DFT results

We ran bond-order (force field) on hexagonal zinc telluride in P63mc (+1.5% (10-10) biaxial strain) and found that its strain energy E_s is 3.359 meV per atom and its average in-plane stress (σ_xx + σ_yy)/2 (tensile > 0) is 1.269 GPa.